[r²SCAN+U] monoclinic Fe2Mn6Ca3Sr5O24 [Pm]: states at the Fermi level = 0.063 per eV per atom
[r2SCAN] ZrPd6Te [P4/mmm]: states at the Fermi level = 0.52 per eV per atom
[r2SCAN] rhombohedral intermetallic Ag6InGa8 [R-3]: states at the Fermi level = 0.28 per eV per atom
[r2SCAN] tetragonal yttrium uranium arsenide (Y2UAs3) [I4/mmm]: states at the Fermi level = 0.29 per eV per atom